- clean TiN(100) surface, (cyclopentadienyl)tris(dimethylamido)hafnium adsorbed, 1.16 nm² supercell, gas pressure 10 Pa: transition-state theory on optB88-vdW//r2SCAN+rVV10 (remark: not checked against measurements; crowded by its periodic images) log10 of the fractional coverage of physisorbed or chemisorbed intact molecules in equilibrium with the gas at 250 °C, not counting reactions -1.5
- bare (0001) face of ruthenium, (1,3-cyclohexadiene)(p-cymene)ruthenium adsorbed on a full inhibitor layer of acetylacetone (enol) (bound by Hacac → C5H7O2* + ½ H2; 2.5 per nm²), 1.57 nm² supercell, gas pressure 10 Pa: transition-state theory on optB88-vdW//r2SCAN+rVV10 (remark: not checked against measurements; with estimated vibrations) log10 of the fractional coverage of physisorbed or chemisorbed intact molecules in equilibrium with the gas at 250 °C, not counting reactions -4.1
- amorphous SiO2 with 4.1 OH per nm², carrying the product of O-H* + RuCpEt(CO)2 → O-Ru(C5H5)(CO)2* + C2H6, H2 adsorbed, 1.45 nm² supercell, gas pressure 10 Pa: transition-state theory on optB88-vdW//r2SCAN+rVV10 (remark: not checked against measurements; one patch of a glass that a learned potential made; the precursor's own reaction is doubtful; the slab has a lower form) log10 of the fractional coverage of physisorbed or chemisorbed intact molecules in equilibrium with the gas at 250 °C, not counting reactions -7.9
- amorphous WO3 slab with a surface OH density of 4.1 per nm², modeling the native oxide on tungsten, trimethoxy(propyl)silane adsorbed, 1.46 nm² supercell, gas pressure 10 Pa: transition-state theory on HSE06-D3(BJ)//r2SCAN+rVV10 (remark: not checked against measurements; one patch of a glass that a learned potential made) log10 of the fractional coverage of physisorbed or chemisorbed intact molecules in equilibrium with the gas at 250 °C, not counting reactions -4.9
- amorphous HfO2 with 6.7 OH per nm², tetrakis(dimethylamido)hafnium adsorbed, 1.19 nm² cell, gas at 10 Pa: transition-state theory on r2SCAN+rVV10 (remark: not checked against measurements; includes a rearrangement of the surface; one patch of a glass that a learned potential made) log10 of the fractional coverage of physisorbed or chemisorbed intact molecules in equilibrium with the gas at 250 °C, not counting reactions -0.5
- a-TiO2 slab with 4.1 surface OH per nm², H2O adsorbed on a full inhibitor layer of aniline (bound by aniline + OH* → C6H6N* + H2O; 2.7 per nm²), 1.46 nm² supercell, gas pressure 10 Pa: transition-state theory on optB88-vdW//r2SCAN+rVV10 (remark: r2SCAN+rVV10 missed its lab check on layers' densities and losses; one patch of a glass that a learned potential made) log10 of the fractional coverage of physisorbed or chemisorbed intact molecules in equilibrium with the gas at 250 °C, not counting reactions -5.8
- amorphous Si3N4 with 4.3 NH2 and 4.3 NH per nm², Hf(NO3)4 adsorbed on a full inhibitor layer of acetylacetone (enol) (bound by Hacac + NH2* → C5H7O2* + NH3; 3.4 per nm²), less one molecule per cell,, 1.16 nm² cell, gas at 10 Pa: transition-state theory on ωB97M-V//r2SCAN+rVV10 (remark: not checked against measurements; one patch of a glass that a learned potential made; the slab has a lower form; with estimated vibrations) log10 of the fractional coverage of physisorbed or chemisorbed intact molecules in equilibrium with the gas at 250 °C, not counting reactions -1.2
- bare (110) face of tungsten, bis(ethylcyclopentadienyl)ruthenium adsorbed on a full inhibitor layer of butanal (bound by butanal → C4H7O* + ½ H2; 4.0 per nm²), 1.48 nm² supercell, gas pressure 10 Pa: transition-state theory on optB88-vdW//r2SCAN+rVV10 (remark: not checked against measurements; with estimated vibrations) log10 of the fractional coverage of physisorbed or chemisorbed intact molecules in equilibrium with the gas at 250 °C, not counting reactions -6.7
- native copper oxide modeled as Cu2O(100) with 5.6 bridging OH nm⁻², HfCl4 adsorbed on a full inhibitor layer of 3-hexyne (bound by hexyne + H* → C6H11*; 2.8 per nm²), less one molecule per cell,, 1.43 nm² supercell, gas pressure 10 Pa: transition-state theory on r2SCAN+rVV10 (remark: not checked against measurements; with estimated vibrations) log10 of the fractional coverage of physisorbed or chemisorbed intact molecules in equilibrium with the gas at 250 °C, not counting reactions -0.1
- Si(100)-(2×1), with one H on each dimer atom, tricarbonyl(trimethylenemethane)ruthenium adsorbed, 1.18 nm² cell, gas at 10 Pa: transition-state theory on rev-vdW-DF2//r2SCAN+rVV10 (remark: not checked against measurements) log10 of the fractional coverage of physisorbed or chemisorbed intact molecules in equilibrium with the gas at 250 °C, not counting reactions -10.5
- a-Ta2O5 slab with 4.7 surface OH per nm², (cyclopentadienyl)trimethoxohafnium adsorbed, 1.27 nm² supercell, gas pressure 10 Pa: transition-state theory on r2SCAN+rVV10 (remark: not checked against measurements; includes a rearrangement of the surface; one patch of a glass that a learned potential made; the slab has a lower form) log10 of the fractional coverage of physisorbed or chemisorbed intact molecules in equilibrium with the gas at 250 °C, not counting reactions 0.0
- bare (110) face of molybdenum, MoCl5 adsorbed on a full inhibitor layer of trimethoxy(phenyl)silane (bound by SiPh(OMe)3 → SiC9H13O3* + ½ H2; 1.3 per nm²), less one molecule per cell,, 1.54 nm² supercell, gas pressure 10 Pa: transition-state theory on optB88-vdW//r2SCAN+rVV10 (remark: not checked against measurements; a better pose may have been missed; the adsorbed precursor is ionized, so this holds only at about one per cell; with estimated vibrations) log10 of the fractional coverage of physisorbed or chemisorbed intact molecules in equilibrium with the gas at 400 °C, not counting reactions -4.9